Computed values

According to optB88-vdW//r2SCAN+rVV10, MoCl5 adsorbed on a full inhibitor layer of diethyl sulfide (bound by Et2S → C2H5S* + C2H5*; 2.2 per nm²), less one molecule per cell, on bare TiN(100) (1.78 nm² cell) (remark: not checked against measurements; its electronic state is in doubt) has an energy of molecular adsorption, with negative values meaning bound of -4.91 eV.